Simulation summary

Experimentally, unstrained MoB (β, Cmcm) has a band gap of 0 eV (metallic, no gap). With PBEsol, we obtain for β-MoB (Cmcm) (+3.6% biaxial strain in the (100) plane) a calculated energy band gap of 0.00 eV. Calculations on AsNaSr (F-43m, no. 216) with LDA (remark: doubtful) yield a direction-averaged hole mass mh (harmonic mean) of 1.116 mₑ. With HSE06, we obtain for GeHf2N (P6_3/mmc, no. 194) (-2.4% biaxial strain in the (0001) plane) a V/N of 14.8 A^3/atom. Calculations on N2ScY (P-3m1, no. 164) with PET-OMAD-S (machine-learned potential) yield a C44 of 142.1 GPa, a VRH Poisson's ratio of 0.194, an isotropic aggregate VP of 8.281 km/s, a vt (polycrystal) of 5.103 km/s and a Debye temperature from elastic constants of 718.6 K.